Simulation summary

| Crystal | Symmetry | System | Theory | Result |
|---|---|---|---|---|
| rhombohedral zinc zirconate (ZnZrO₃) | R-3, No. 148 | - | r²SCAN | incompressibility 169 GPa |
| Ta12C11As2 | P-3m1 | - | r²SCAN | net magnetization 0.00 Bohr magnetons per atom |
| rock-salt YS | Fm-3m | - | r²SCAN | E_form -2.26 eV per atom |
| triclinic GdPd₁₅PSe₃₁ | P1, No. 1 | - | r2SCAN+rVV10 | atomic volume 22.2 A^3/atom |
| triclinic W₄H(N₂)(N₃)₂₃ | P1, No. 1 | - | HSE06+D3 | E_form 0.66 eV per atom |
| triclinic Sr₄Ca₆(O₂)(PO₄)₆ | P-1, No. 2 | - | r²SCAN | incompressibility 89 GPa |
| tetragonal NaGaSe₂ | I4/mcm, No. 140 | - | HSE06 | computed E_g^dir 2.78 eV; computed E_gap with SO coupling 2.60 eV |
| tetragonal CoMn₂O₆ | P4₂/mnm, No. 136 | - | r2SCAN+U | atomic volume 9.0 A^3/atom |
| monoclinic GaAlO₃ | C2/m, No. 12 | - | r2SCAN+rVV10 | atomic volume 9.8 A^3/atom |
| trigonal TlCuZn₁₄S₁₆ | P3m1, No. 156 | - | r2SCANh | E_form -0.92 eV per atom |
| rhombohedral Pd₂Pt₅Hg₂Bi₄Te₂ | R-3m, No. 166 | - | r²SCAN | G 20 GPa; Young's modulus E 57 GPa |
| hexagonal Cu₄S₃ | P6₃/m, No. 176 | - | r²SCAN | mass per unit volume 4.35 g/cc; formation energy with respect to competing phases 37 meV atom⁻¹; atomization energy per atom 3.73 eV per atom; electronic density of states at the Fermi level N(E_F) 0.82 per eV per atom |
| orthorhombic SmCo₂P₂ (001) | Pnma, No. 62 | - | RPBE | ΔE_H (RPBE) -0.76 eV; ΔE_N (RPBE) -0.34 eV; DFT-RPBE ΔΔE_ads(H − N) -0.42 eV |
| L10 TiGa | P4/mmm | - | r²SCAN | mass per unit volume 6.33 g/cc; formation energy with respect to competing phases -18 meV atom⁻¹; atomization energy per atom 4.29 eV per atom; electronic density of states at the Fermi level N(E_F) 0.61 per eV per atom |
| tetragonal SrAgGa₆ (112) | P4/mmm, No. 123 | - | r²SCAN | surface energy 0.86 J/m2 |
| tetragonal Sc₅Pt₂₆Te₁₀ | I4, No. 79 | - | r²SCAN | G 38 GPa; Young's modulus E 95 GPa |
| monoclinic K₃Gd₃O₅NH (10-1) | Cm, No. 8 | - | r²SCAN | surface energy 0.57 J/m2 |
| orthorhombic Fe₂CoSn₃ (110) | Cmmm, No. 65 | - | r²SCAN | work function Φ 4.30 eV |
| hexagonal Ti₄SiN₃ (20-23) | P6₃/mmc, No. 194 | - | r²SCAN | surface energy 1.98 J/m2 |
| trigonal SrMg₂N₂ (01-11) | P-3m1, No. 164 | - | RPBE | ΔE_H (RPBE) -0.18 eV |
| KBa14GdNi16O32 | Pm | - | r2SCAN+U | E_form -1.99 eV per atom |
| orthorhombic Cs₂VSbSeS₄ | Pnma, No. 62 | - | r2SCAN+rVV10 | E_form -1.05 eV per atom |
| orthorhombic YNiSn₃ (100) | Cmmm, No. 65 | NM calculation | r²SCAN | surface energy 0.82 J/m2 |
| hexagonal Ta₂WN₃ | P-62m, No. 189 | - | r²SCAN | E_form -1.00 eV per atom |